Task: estimate the LDA result for the (100) facet of ordered Ge₂.₅Si₁.₅C (space group No. 44) (7.2 Å film).
Answer: γ_surf 1.21 J/m2

Task: estimate the OFR2 result for the (101̄1) facet of Ag₂Al₃ (space group No. 166) (10.2 Å film) (remark: doubtful: it includes the strain energy of another functional's geometry).
Answer: γ_surf 0.98 J/m2